First-principles data

compound; symmetry; system; method; result; experiment
MoPt2-type VPt₂; Immm, no. 71; -; WC; "density of states within about 0.2 eV of the Fermi level 0.713 states/eV per atom; mean Fermi velocity 4.493 10⁵ m/s"; -
BiSb₃S₃Te₃; Cm, no. 8; two-dimensional crystal, 1L; HSE06@PBE; computed band gap 1.21 eV; -
FeCoB; Ima2, no. 46; -; PET-OMat-S (machine-learned potential); volume 8.9 Å³ per atom; -
wurtzite zinc sulfide; -; (101̄0) face, 13.1 Å thick layer; r2SCAN meta-GGA; electron affinity 3.38 eV; ZnS (zincblende, F-43m): electron affinity = 3.9 eV